Simulation summary

With DFT (r2SCAN), we obtain for cesium tetraperoxotantalate (Cs₃Ta(O₂)₄) in I4̄2m, #121 a relative area of the {001} form in the equilibrium morphology of 4.4 %.
Calculations on the (001) Cd1 Mg1 Te2 surface in I4̄2d, #122 with r2SCAN+rVV10 yield a surface energy γ of 0.54 J m⁻².
Calculations on the (010) Al1 C1 N1 Si1 surface in Pmn2₁, #31 with r2SCAN+rVV10 yield a surface energy γ of 2.56 J m⁻².
With r2SCAN+rVV10, we obtain for the (112̄2) La1 O6 Sb1 Zr1 surface in P312, #149 (remark: about 0.5 eV more on a face of like energy) an electron affinity (semilocal DFT) of 2.96 eV and a depth of the valence band maximum below the vacuum level in semilocal DFT of 6.91 eV.
Calculations on Co1 Nb1 O4 in I4₁md, #109 with r2SCAN+rVV10 yield a G of 109 GPa and a Young's modulus of 285 GPa.
Calculations on the (411) Ir3Ge7-type molybdenum antimonide surface with DFT (r2SCAN) yield a work function φ of 4.55 eV.
With DFT (r2SCAN), we obtain for Ni1 P2 Zr3 in Pnma, #62 a V/N of 16.8 Å3/atom.
With r2SCAN+rVV10, we obtain for Cl2 O11 Te6 in Cmcm, #63 a net magnetic moment μ of 0.00 Bohr magnetons per atom.
With DFT (r2SCAN), we obtain for the point defect V(O)⁰ in silver niobate (AgNbO₃) in C2/m, #12 (O-rich) a defect formation energy of 3.25 eV.
With a calculation of effective masses (r2SCAN on HSE06's structure, without spin-orbit coupling), we obtain for Al2 Ge1 Mg1 N4 in I4̄2m, #121 an absolute CBM offset between spin channels of 0.00 eV, a vertical energy gap from the conduction band edge to the next band up of 0.10 eV, a minimum splitting between the top two valence bands near the VBM of 0.00 eV, a smallest principal effective mass of holes of 1.97 mₑ, a largest principal effective mass of holes of 2.06 mₑ and an absolute VBM offset between spin channels of 0.00 eV.
With r2SCAN+rVV10, we obtain for the (100) surface of Ag2HgGeTe2S2 in C2 a surface energy γ of 0.35 J m⁻².
With r2SCAN+rVV10, we obtain for the (010) surface of Sr2Ge in Pnma a depth of the valence band maximum below the vacuum level in semilocal DFT of 2.94 eV and an electron affinity (semilocal DFT) of 2.33 eV.